First-principles data

YCu3S3 (R-3) by r2SCAN -> modulus of rigidity (G) 38.4 GPa, modulus of elasticity 100 GPa, Poisson's ratio (μ) 0.30, theoretical density 5.10 g/cm3, B 83.7 GPa, universal anisotropy index A^U 0.50; vs measured: YCu3S3 (trigonal, P-3): density 4.7 g/cm³ (pycnometric)
rhombohedral Sb16Te3 (No. 166) by r2SCAN+rVV10 -> bulk modulus K 39 GPa
tetragonal LaCu4Al2 (No. 139) by r2SCAN -> lightness in the CIE L*a*b* color space 80, a* (CIELAB colour) -1, yellowness (b*) -2, CIE 1976 a,b chroma 2
monoclinic CdC5ONH5Cl2 (No. 15) by r2SCAN+rVV10 -> DOS effective mass m_d* of the conduction band 6.5 m0, effective density of states for electrons at T = 300 K 4.1e+20 cm⁻³, energy separation between the two lowest conduction bands 0.40 eV, hole eff. mass 4.1 m0, density-of-states mass m_d* for holes 5.0 m0, N_V (300 K) 2.8e+20 cm⁻³